{"compound": "Rb2CaCd2O4", "space_group": "C2/m", "method": "OFR2", "electron effective mass m* [m_e]": 0.41}
{"compound": "Rb2AcYS4", "space_group": "P2/m", "method": "rMGGAC", "remark": "doubtful", "electron effective mass m* [m_e]": 0.61}